DFT results

CsRbAl2As2O7 (space group Imm2, no. 44)
functional: LDA
remark: doubtful: it includes the strain energy of another functional's geometry
energy of mixing from Cs2Al2As2O7 and Rb2Al2As2O7 in the Imm2 structure: -1.946 meV/atom